With HSE06 ΔSCF on r2SCAN geometries, we obtain for Sc_Zn in ZnSe (charge +1, atom: Se with 3 Zn at 2.50 Å and 1 Sc at 2.56 Å, 2.6 Å from the defect) (remark: such values missed their lab check, which had only other elements) a Se 3d core-level shift relative to the perfect crystal of 0.48 eV.